First-principles data

According to PET-OMAD-S (machine-learned potential), monoclinic Ag2Al2S3Se (space group C2) has a shear modulus (Hill average) of 17.87 GPa, a Young's modulus (Hill average) of 49.23 GPa, a highest zone-centre vibration of the computed cell of 427.7 cm⁻¹, an energy of mixing from AgAlSe2 and AgAlS2 in the I-42d structure of 2.591 meV/atom, a Poisson's ratio (Hill average) of 0.378 and a longitudinal speed of sound in a polycrystal of 4.596 km/s.